First-principles data

detailed balance with unit sticking on optB88-vdW//rev-vdW-DF2 run on Al(CH2CHCH2)I2 adsorbed on the Al/Ir-terminated IrAl(110) surface (remark: the same calculation in rev-vdW-DF2 missed its lab check on binding energies) finished: log10 k_des(200 °C) in s⁻¹ = -17.6, log10 k_des(300 °C) in s⁻¹ = -11.2, log10 k_des(400 °C) in s⁻¹ = -6.6
harmonic transition-state theory on optB88-vdW//rev-vdW-DF2 run on MoCl* + H* -> Mo* + HCl* on molybdenum(111) (remark: the same calculation in rev-vdW-DF2 missed its lab check on barriers; freeing the products takes more than this barrier; the saddle is mainly another motion than the bond's breaking; a reactant or product has no intact minimum) finished: log10 of the forward rate constant in site⁻¹ s⁻¹ at 200 °C and unit coverages = -13.4, log10 of the forward rate constant in site⁻¹ s⁻¹ at 300 °C and unit coverages = -8.6, log10 of the forward rate constant in site⁻¹ s⁻¹ at 400 °C and unit coverages = -5.2
r2SCAN on r2SCAN+rVV10 geometries run on substitutional Zr on the Nb site at the 180° (11-20) domain wall of LiNbO3 (R3c), the Y wall, charge -1, defect at (0, 0, 0) of the non-polar parent's rhombohedral cell, one defect per 82 Å² of wall (remark: not checked against measurements) finished: ΔE‡ for motion of the undefected domain wall, same area of wall = 0.214 eV
transition-state theory on ωB97M-V//r2SCAN+rVV10 run on amorphous Ta2O5 with 4.7 OH/nm², bis(ethylcyclopentadienyl)ruthenium adsorbed on a full inhibitor layer of bis(dimethylamino)dimethylsilane (bound by SiMe2(NMe2)2 + H* → SiC4H12N* + C2H7N; 3.1 per nm²), 1.27 nm² cell, gas at 10 Pa (remark: not checked against measurements; one patch of a glass that a learned potential made; the slab has a lower form; with estimated vibrations) finished: log10 of the equilibrium fractional coverage by the intact molecule at 250 °C, ignoring reactions = -8.0
r2SCAN meta-GGA run on CaCu5-type YCu5 (P6/mmm) (remark: not checked against measurements) finished: product of bulk resistivity and electron mean free path for current along a, with constant mean free path = 13.4 ×10⁻¹⁶ Ω m², product of bulk resistivity and electron mean free path for current along c, with constant mean free path = 6.11 ×10⁻¹⁶ Ω m², direction-averaged ρ₀λ product (constant mean free path approximation) = 9.59 ×10⁻¹⁶ Ω m²
PBE0-D3(BJ) on r2SCAN+rVV10 geometries run on a-GeS2, reaction S-S + HF → S-F + H-S of one molecule with one S-S bond, at one 2.05 Å bond picked as typical, with the attacked S bonded to 1 S and 1 Ge, and the leaving S to 2 S at an angle of 107° to the bond (remark: a learned potential made the glass) finished: calculated HOMO–LUMO gap at Γ of the initial molecule-free cell = 3.29 eV, calculated Γ–Γ gap of the periodic cell at the reactant-complex geometry = 3.27 eV, calculated Γ–Γ gap of the periodic cell in the product configuration = 3.29 eV
r2SCAN meta-GGA run on O interstitial in amorphous In-Zn-O (In:Zn = 5:1), mean over sites, Fermi level at the conduction band minimum, against ½O2 (remark: a learned potential made the glass; not checked against measurements, and a related check on crystals missed) finished: energy required to form the defect in charge state 0 = 0.53 eV, energy required to form the defect in charge state -2 = -0.12 eV
ωB97M-V//ωB97X-D3(BJ) run on gaseous SiF2(OSiH3), name: difluoro(siloxo)silicon (remark: not checked against measurements) finished: first vertical ionization energy = 9.47 eV, adiabatic ionization energy (AIE) = 7.75 eV, electron affinity (vertical) = 1.45 eV, electron affinity (adiabatic) = 2.40 eV, vertical detachment energy of the anion = 3.34 eV